Simulation summary

Ba3Lu2O6 (I4/mmm) was studied in HSE06 hybrid DFT, where its computed lowest direct bandgap equals 3.89 eV, its density equals 7.18 g cm⁻³ and its decomposition energy (negative if stable) equals 21 meV per atom.

Within r2SCAN meta-GGA, Mn₃Nb₆O₁₁ (P-3m1, #164) is found to have a computed electronic band gap of 0.59 eV.

Within DD-r2SCANH with spin-orbit coupling, CaNb₂O₄ (Pbcm, #57) is found to have a DD-r²SCANH direct–fundamental gap difference E_g,dir − E_g of 0.23 eV.

Within r2SCAN meta-GGA, a dilute Ni solute in Zr2GeN (P63/mmc) is found to have a dissolution energy of nickel of 0.51 eV, a solution enthalpy ΔH_sol of Ni at the solid solubility limit of 1.32 eV and a ΔV per Ni atom of -1.1 Å3.